Computed values

Calculations on RbGd(NH2)4 in C2/c with r2SCAN meta-GGA yield a largest sphere-integrated spin magnetisation of 6.89 Bohr magnetons.